First-principles data

DFT (r2SCAN) predicts that N$_9$Zr$_8$ (space group P$\bar{3}$1m) has a mass density of 6.64 g/cc, an energy above the convex hull of competing phases of 10 meV per atom, an E$_{coh}$ of 7.09 eV atom⁻¹ and a D(E$_F$) of 0.24 per eV per atom.

r2SCAN+rVV10 predicts that ZnSbAsO4 (space group Pbam) has a formation energy per atom of -1.5 eV atom⁻¹.

r2SCAN+rVV10 gives LiTb2Ir2 (space group Immm) (remark: 4f moments left out) a magnetic moment per atom of 0.0 μB/atom.

Boltzmann equation in PET-MAD, on a structure that the potential relaxed and DFT didn't gives CsHfN$_3$Zr (space group P3m1) (temperature: 300) a four-phonon scattering fraction for heat-carrying phonons at 300 K (BTE, MLIP) of 7.4 %, a phonon mean free path at which the normalized cumulative κ$_L$ reaches 0.5 (BTE with an MLFF, T = 300 K) of 17.8 nm, an a-axis lattice thermal conductivity at 300 K (BTE, machine-learned potential) of 9.81 W m⁻¹ K⁻¹, a b-axis lattice thermal conductivity at 300 K (machine-learned interatomic potential, phonon BTE) of 9.81 W m⁻¹ K⁻¹ and a lattice thermal conductivity κ$_L$ in the c direction at 300 K from the phonon BTE with a machine learning interatomic potential of 3.87 W m⁻¹ K⁻¹.